- Ca5Al6O14 (Cmc21): DFT-HSE06 calculated min. direct gap 6.01 eV, theoretical density 3.05 g/cm³, E_compound − E_competing phases 2 meV atom⁻¹; vs observed: density = 3067 kg/m³ (X-ray density)
- BaSeO4 (Pnma), (210) surface: G0W0@r2SCAN, with the vacuum from r2SCAN G0W0 electron affinity of the most stable surface 2.33 eV, E_vac − E_VBM (G0W0, lowest-energy surface) 9.83 eV